Calculated properties

| formula | space group | theory | remark | result |
|---|---|---|---|---|
| Ti2PbO6 | Pbcn, orthorhombic | DFT-r2SCAN | - | hole self-trapping energy 0.36 eV; depth of the self-trapped hole's level 1.22 eV |
| CsHf2As3O12 | R-3c, rhombohedral | DFT-r2SCAN | - | hole self-trapping energy 0.887 eV; depth of the self-trapped hole's level 2.42 eV |
| InSiS3 | R-3 | r2SCAN+rVV10 | - | hole self-trapping energy 0.11 eV; depth of the self-trapped hole's level 0.54 eV |
| Cu2SiS3 | Cmc2_1, orthorhombic | DFT-r2SCAN | no self-trapped carrier was found | hole self-trapping energy 0.00 eV |
| 1T-HfS2 | P-3m1 | r2SCAN+rVV10 | no self-trapped carrier was found | hole self-trapping energy 0.00 eV |
| AlHg2CuS4 | I-42m, tetragonal | DFT-r2SCAN | - | hole self-trapping energy 0.03 eV; depth of the self-trapped hole's level 0.21 eV |
| double perovskite tricalcium tungstate | - | DFT-r2SCAN | - | hole self-trapping energy 0.906 eV; depth of the self-trapped hole's level 2.28 eV |
| α-NaFeO2-type HfSrN2 | - | DFT-r2SCAN | no self-trapped carrier was found | hole self-trapping energy 0.00 eV |
| ilmenite-type zinc metastannate | R-3, rhombohedral | DFT-r2SCAN | - | hole self-trapping energy 0.316 eV; depth of the self-trapped hole's level 1.16 eV |
| MgZn2S3 | Cmc21 | DFT-r2SCAN | no self-trapped carrier was found | hole self-trapping energy 0.00 eV |
| BiY3S6 | P2_1/m, monoclinic | DFT-r2SCAN | - | hole self-trapping energy 0.029 eV; depth of the self-trapped hole's level 0.63 eV |
| chalcopyrite CuAlS2 | I-42d | DFT-r2SCAN | no self-trapped carrier was found | hole self-trapping energy 0.00 eV |
| Sr8P5F | I-4, tetragonal | r2SCAN+rVV10 | no self-trapped carrier was found | hole self-trapping energy 0.00 eV |
| La3BiO6 | Cmcm | DFT-r2SCAN | - | hole self-trapping energy 0.40 eV; depth of the self-trapped hole's level 1.58 eV |
| LiGeSbSe3 | P3m1 | r2SCAN+rVV10 | no self-trapped carrier was found | hole self-trapping energy 0.00 eV |
| Bi2Ca3Ge3O12 | P2_1/m, monoclinic | DFT-r2SCAN | - | hole self-trapping energy 0.82 eV; depth of the self-trapped hole's level 2.12 eV |
| Bi2MgTiO6 (bismuth magnesium titanate) | Pc, monoclinic | r2SCAN+rVV10 | - | hole self-trapping energy 0.27 eV; depth of the self-trapped hole's level 0.95 eV |
| SmKTe2 | R-3m, rhombohedral | DFT-r2SCAN | no self-trapped carrier was found | hole self-trapping energy 0.00 eV |
| BeHg3Se4 | I-42m, tetragonal | r2SCAN+rVV10 | no self-trapped carrier was found | hole self-trapping energy 0.00 eV |
| Bi4CaO9 | P2/c, monoclinic | DFT-r2SCAN | no self-trapped carrier was found | hole self-trapping energy 0.00 eV |
| CdMg2O3 | Immm, orthorhombic | DFT-r2SCAN | - | hole self-trapping energy 0.22 eV; depth of the self-trapped hole's level 0.93 eV; depth of the level of a hole self-trapped on O 0.00 eV |
| Cd3BeS4 | I-42m | DFT-r2SCAN | no self-trapped carrier was found | hole self-trapping energy 0.00 eV |
| GeS2 (germanium disulfide) | P4_2/nmc, tetragonal | r2SCAN+rVV10 | no self-trapped carrier was found | hole self-trapping energy 0.00 eV |
| MgP2 | P4_32_12, tetragonal | DFT-r2SCAN | no self-trapped carrier was found | hole self-trapping energy 0.00 eV |
| thiogallate-type cadmium thioaluminate | - | DFT-r2SCAN | - | hole self-trapping energy 0.41 eV; depth of the self-trapped hole's level 1.33 eV |
| NaLaTi2O6 (sodium lanthanum titanate) | Pmn2_1, orthorhombic | DFT-r2SCAN | - | hole self-trapping energy 0.455 eV; depth of the self-trapped hole's level 1.29 eV |
| 2H-AuAlO2 | P63/mmc | DFT-r2SCAN | no self-trapped carrier was found | hole self-trapping energy 0.00 eV |
| MgS (magnesium sulfide) | F-43m, cubic | DFT-r2SCAN | - | hole self-trapping energy 0.22 eV; depth of the self-trapped hole's level 0.94 eV |
| NdTlTe4 | P4/nbm, tetragonal | r2SCAN+rVV10 | no self-trapped carrier was found | hole self-trapping energy 0.00 eV |
| MgZrO3 (magnesium zirconate) | R-3, rhombohedral | DFT-r2SCAN | - | hole self-trapping energy 0.74 eV; depth of the self-trapped hole's level 1.99 eV; depth of the level of a hole self-trapped on O 1.99 eV |
| Ag2O3 (silver(III) oxide) | Fdd2, orthorhombic | DFT-r2SCAN | no self-trapped carrier was found | hole self-trapping energy 0.00 eV |
| ordered Mg0.8Hg0.2S | Cmc2_1, orthorhombic | DFT-r2SCAN | - | hole self-trapping energy 0.28 eV; depth of the self-trapped hole's level 1.27 eV |